Calculated properties

a-InGaZnO₄ model prepared by cooling at 3 K/ps, O atom (bonded to 2 In, 1 Ga and 1 Zn; 3.45 Å from the defect) at an O vacancy holding one H (charge +1; as H on metal; the missing O was bonded to 1 Ga and 3 Zn; nearest metals Ga at 1.8 Å, Zn at 1.9 Å, Zn at 2.9 Å, Zn at 3.1 Å and Ga at 3.3 Å) by DFT (r2SCAN) (remark: not checked against measurements; a learned potential made the glass; includes a lasting rearrangement of the glass; without the cell's charged background, about 0.2 eV higher per unit of positive charge; with the core hole its sign may differ) -> initial-state O 1s core-level shift (CLS) from the mean O binding energy in the defect-free film -0.03 eV, initial-state chemical shift of the O 1s XPS binding energy from the same atom's defect-free value 0.04 eV